Simulation summary

r2SCAN+rVV10 run on hexagonal ordered WSe0.5S1.5 (#187), temperature: 300 K finished: median group velocity of heat-carrying phonons along the direction of lowest thermal conductivity = 1.3 km s⁻¹, median lifetime of phonons carrying heat along the worst-conducting direction = 110 ps
DFT (r2SCAN) run on tetragonal Tb2Ti2O5S2 (#139), temperature: 300 K finished: median group velocity of heat-carrying phonons along the direction of lowest thermal conductivity = 2.9 km s⁻¹, median lifetime of phonons carrying heat along the worst-conducting direction = 44 ps
r2SCAN+rVV10 run on tetragonal AuAlSe2 (#84), temperature: 600 K finished: median group velocity of heat-carrying phonons along the direction of lowest thermal conductivity = 0.80 km s⁻¹, median lifetime of phonons carrying heat along the worst-conducting direction = 7.3 ps
r2SCAN+rVV10 run on La2Te4SeS (Amm2), at 300 K finished: median group velocity v_g of the heat carriers in the direction of maximum thermal conductivity = 1.6 km s⁻¹, median relaxation time τ of the heat carriers in the direction of maximum thermal conductivity = 5.6 ps
r2SCAN+rVV10 run on trigonal SnB2O3F2 (#157), temperature: 600 K finished: median group velocity of heat-carrying phonons along the direction of lowest thermal conductivity = 2.8 km s⁻¹, median lifetime of phonons carrying heat along the worst-conducting direction = 15 ps
r2SCAN+rVV10 run on MnMoSe4 (P-6m2), at 600 K finished: median group velocity of heat-carrying phonons along the direction of lowest thermal conductivity = 1.3 km s⁻¹, median lifetime of phonons carrying heat along the worst-conducting direction = 64 ps
DFT (r2SCAN) run on CaFeAsF (P4/nmm), at 600 K finished: median group velocity of heat-carrying phonons along the direction of lowest thermal conductivity = 2.0 km s⁻¹, median lifetime of phonons carrying heat along the worst-conducting direction = 9.1 ps
r2SCAN+rVV10 run on buckhornite (Pb2BiAuTe2S3), temperature: 300 K finished: median group velocity of heat-carrying phonons along the direction of lowest thermal conductivity = 1.3 km s⁻¹, median lifetime of phonons carrying heat along the worst-conducting direction = 12 ps
r2SCAN+rVV10 run on monoclinic CrPSe2S2 (#12), temperature: 600 K finished: median group velocity v_g of the heat carriers in the direction of maximum thermal conductivity = 2.6 km s⁻¹, median relaxation time τ of the heat carriers in the direction of maximum thermal conductivity = 15 ps
r2SCAN+rVV10 run on Rb2S2 (Immm), at 300 K finished: median group velocity of heat-carrying phonons along the direction of lowest thermal conductivity = 1.2 km s⁻¹, median lifetime of phonons carrying heat along the worst-conducting direction = 15 ps
DFT (r2SCAN) run on trigonal lanthanum dioxymonocyanamide (#164), temperature: 300 K finished: median group velocity v_g of the heat carriers in the direction of maximum thermal conductivity = 2.3 km s⁻¹, median relaxation time τ of the heat carriers in the direction of maximum thermal conductivity = 9.4 ps
r2SCAN+rVV10 run on monoclinic In2S5 (#9), temperature: 300 K finished: median group velocity v_g of the heat carriers in the direction of maximum thermal conductivity = 1.2 km s⁻¹, median relaxation time τ of the heat carriers in the direction of maximum thermal conductivity = 2.8 ps
r2SCAN+rVV10 run on monoclinic NbS2Cl2 (#12), temperature: 600 K finished: median group velocity of heat-carrying phonons along the direction of lowest thermal conductivity = 1.5 km s⁻¹, median lifetime of phonons carrying heat along the worst-conducting direction = 14 ps
r2SCAN+rVV10 run on tetragonal MgAl2Te4 (#121), temperature: 600 K finished: median group velocity of heat-carrying phonons along the direction of lowest thermal conductivity = 1.4 km s⁻¹, median lifetime of phonons carrying heat along the worst-conducting direction = 22 ps
DFT (r2SCAN) run on KCuNpS3 (Cmcm), at 300 K finished: median group velocity of heat-carrying phonons along the direction of lowest thermal conductivity = 1.2 km s⁻¹, median lifetime of phonons carrying heat along the worst-conducting direction = 22 ps
r2SCAN+rVV10 run on Mg2In2Te5 (P-3m1), at 300 K finished: median group velocity v_g of the heat carriers in the direction of maximum thermal conductivity = 1.3 km s⁻¹, median relaxation time τ of the heat carriers in the direction of maximum thermal conductivity = 11 ps
r2SCAN+rVV10 run on monoclinic BiInS3 (#11), temperature: 300 K finished: median group velocity v_g of the heat carriers in the direction of maximum thermal conductivity = 1.3 km s⁻¹, median relaxation time τ of the heat carriers in the direction of maximum thermal conductivity = 7.9 ps
r2SCAN+rVV10 run on K2PtSe2 (Immm), at 300 K finished: median group velocity of heat-carrying phonons along the direction of lowest thermal conductivity = 1.3 km s⁻¹, median lifetime of phonons carrying heat along the worst-conducting direction = 16 ps
r2SCAN+U run on O'3-sodium manganese dioxide, temperature: 300 K finished: median group velocity of heat-carrying phonons along the direction of lowest thermal conductivity = 2.5 km s⁻¹, median lifetime of phonons carrying heat along the worst-conducting direction = 6.6 ps
DFT (r2SCAN) run on CuSbO3F (P-1), at 600 K finished: median group velocity of heat-carrying phonons along the direction of lowest thermal conductivity = 1.6 km s⁻¹, median lifetime of phonons carrying heat along the worst-conducting direction = 4.8 ps
DFT (r2SCAN) run on DyTiO3Cl (C2/m), at 600 K finished: median group velocity v_g of the heat carriers in the direction of maximum thermal conductivity = 2.2 km s⁻¹, median relaxation time τ of the heat carriers in the direction of maximum thermal conductivity = 2.2 ps
r2SCAN+U run on rhombohedral MgNi4O8 (#166), temperature: 600 K finished: median group velocity v_g of the heat carriers in the direction of maximum thermal conductivity = 3.4 km s⁻¹, median relaxation time τ of the heat carriers in the direction of maximum thermal conductivity = 7.0 ps
r2SCAN+rVV10 run on monoclinic YPaSe4 (#12), temperature: 300 K finished: median group velocity v_g of the heat carriers in the direction of maximum thermal conductivity = 1.9 km s⁻¹, median relaxation time τ of the heat carriers in the direction of maximum thermal conductivity = 22 ps
r2SCAN+U run on CaCrP2O7 (P-1), at 600 K finished: median group velocity v_g of the heat carriers in the direction of maximum thermal conductivity = 2.5 km s⁻¹, median relaxation time τ of the heat carriers in the direction of maximum thermal conductivity = 1.4 ps
r2SCAN+U run on monoclinic LiVO2 (#12), temperature: 300 K finished: median group velocity of heat-carrying phonons along the direction of lowest thermal conductivity = 2.8 km s⁻¹, median lifetime of phonons carrying heat along the worst-conducting direction = 5.1 ps
r2SCAN+rVV10 run on tetragonal AgAl5Te8 (#111), temperature: 300 K finished: median group velocity v_g of the heat carriers in the direction of maximum thermal conductivity = 1.1 km s⁻¹, median relaxation time τ of the heat carriers in the direction of maximum thermal conductivity = 19 ps
r2SCAN+U+rVV10 run on alpha-VTeO4 (#14), temperature: 600 K finished: median group velocity of heat-carrying phonons along the direction of lowest thermal conductivity = 1.6 km s⁻¹, median lifetime of phonons carrying heat along the worst-conducting direction = 3.1 ps
r2SCAN+rVV10 run on orthorhombic ordered HfSe1.5S0.5 (#31), temperature: 300 K finished: median group velocity of heat-carrying phonons along the direction of lowest thermal conductivity = 1.2 km s⁻¹, median lifetime of phonons carrying heat along the worst-conducting direction = 72 ps
r2SCAN+rVV10 run on monoclinic titanium triselenide (#11), temperature: 300 K finished: median group velocity of heat-carrying phonons along the direction of lowest thermal conductivity = 1.6 km s⁻¹, median lifetime of phonons carrying heat along the worst-conducting direction = 39 ps
DFT (r2SCAN) run on hexagonal Sm2OSeF2 (#176), temperature: 600 K finished: median group velocity of heat-carrying phonons along the direction of lowest thermal conductivity = 1.5 km s⁻¹, median lifetime of phonons carrying heat along the worst-conducting direction = 12 ps
DFT (r2SCAN) run on orthorhombic Ca2ZrO4 (#55), temperature: 300 K finished: median group velocity v_g of the heat carriers in the direction of maximum thermal conductivity = 3.4 km s⁻¹, median relaxation time τ of the heat carriers in the direction of maximum thermal conductivity = 3.9 ps
r2SCAN+U run on SrNi2O4 (P21/m), at 300 K finished: median group velocity v_g of the heat carriers in the direction of maximum thermal conductivity = 2.4 km s⁻¹, median relaxation time τ of the heat carriers in the direction of maximum thermal conductivity = 3.7 ps